Computed values

Compound & System & Functional & Remark & Energy of the initial state relative to the neutral site alone and H2O in the gas [eV] & Energy of the final state relative to the neutral site alone and H2O in the gas [eV] \\
\hline
regular Si-N bond at the nitrogen-treated SiO$_2$/4H-SiC interface, polar faces & 1.2 Å into the 4H-SiC from interface 2, the C face, (000-1), of 4H-SiC against nitrided SiO2, total charge 0, reaction: among the atoms of Si-N + H2O, a step that breaks O-H and forms N-H and Si-O & HISS & one path at one site in one model; not checked against measurements & 1.09 & 1.16 \\
a regular Si-N bond near the interface of Si3N4 on Si(001) & 1.8 Å into the amorphous Si3N4 from interface 1, total charge 0, reaction: among the atoms of Si-N + H2O, a step that breaks Si-N and O-H and forms Si-O and N-H & HISS & one path at one site in one model; not checked against measurements & 0.40 & 0.08 \\